formula & symmetry & theory & Ba 5p orbital occupancy per atom & Ba 5p-band center vs. E$_{F}$ (occupied states) [eV] \\
\hline
Ba2Sr3Ca3 & Pmmm & r2SCAN & 6.0 & -14.54 \\